First-principles data

According to r²SCAN, Co₂PtNi₂ (I4/mmm) has a net magnetic moment of 1.1 μB/atom.
At the HISS level, the (11-20) surface of BaV2F6 (P-31m) (11.0 Å film) (remark: not the ground state) shows a net magnetic moment of 0.7 μB/atom.
According to HSE, a (100) thin film of Rh₄NiZn (~13 Å thick, indexed on the ordered crystal's axes, outermost Ni replaced by Co) has a net magnetic moment of 0.9 μB/atom.
According to HSE, the (112̄0) facet of Ir₂CoZn (R3m) (t_film = 4.0 Å) has a net magnetic moment of 0.6 μB/atom.
According to HSE, CoNi₄Cu₅ (C2/m) has a net magnetic moment of 0.5 μB/atom.
According to DFT-LDA, the (111) surface of VPd3 (Pm-3m) (4.4 Å film) has a net magnetic moment of 0.4 μB/atom.
According to GGA-PBEsol, the (100) surface of Rh4Ni3Ge (I4/mmm) (7.6 Å film) has a net magnetic moment of 0.2 μB/atom.
At the GGA-PBEsol level, a (100) film of Co2Ge (about 7 Å thick, with Pt for the outermost Co) shows a net magnetic moment of 0.5 μB/atom.
According to GGA-PBEsol, the (010) facet of Hf₂WTiO₈ (Imm2) (t_film = 10.1 Å) has a net magnetic moment of 0.1 μB/atom.
At the PBEsol+SOC level, a two-dimensional structure of AuCoF₆ (P1̄) (1-layer-thick film) shows a net magnetic moment of 0.5 μB/atom.
According to SOGGA, the (010) facet of Co₂Pd₂Ni₃ (Imm2) (t_film = 8.8 Å) has a net magnetic moment of 1.0 μB/atom.
According to PBEsol+SOC, BaMoF₆ (R3̄m) has a net magnetic moment of 0.2 μB/atom.
According to r²SCAN, CoAgCu (P2/m) has a net magnetic moment of 0.6 μB/atom.
At the GAM level, a (101) thin film of Sr₃Co₂O₄Cl₂ (about 8 Å thick, with manganese in place of the outermost cobalt) shows a net magnetic moment of 0.6 μB/atom.
According to GGA-PBEsol, the (110) facet of MnIr₄ (I4/m) (t_film = 12.7 Å) (remark: not the ground state) has a net magnetic moment of 0.5 μB/atom.
At the GGA-PBEsol level, BaWFeP₂ (I4̄m2) shows a net magnetic moment of 0.4 μB/atom.
According to GGA-PBEsol, the (100) facet of copper iron tin sulphide (I4̄2m) (t_film = 10.8 Å) (remark: not the ground state) has a net magnetic moment of 0.5 μB/atom.
At the r2SCAN+rVV10 level, the (110) facet of Fr₃FeF₆ (Fm3̄m) (t_film = 13.5 Å) shows a net magnetic moment of 0.5 μB/atom.
According to r2SCAN+rVV10, the (110) facet of Mn₂FePdNi₂ (P4mm) (t_film = 5.8 Å) has a net magnetic moment of 2.2 μB/atom.
According to HSE, the (100) facet of KMnTe₂ (I4̄m2) (t_film = 4.3 Å) has a net magnetic moment of 1.0 μB/atom.
At the TM level, Pu2Zn3Ga (R-3m) shows a net magnetic moment of 1.8 μB/atom.
According to HSE, the (110) facet of Mn₂RuSn (F4̄3m) (t_film = 6.4 Å) has a net magnetic moment of 2.0 μB/atom.
According to r²SCAN, MgHg₂MnTe₄ (P4̄m2) has a net magnetic moment of 0.6 μB/atom.
At the r²SCAN level, the (110) facet of brannerite-type UTi₂O₆ (t_film = 3.4 Å) shows a net magnetic moment of 0.2 μB/atom.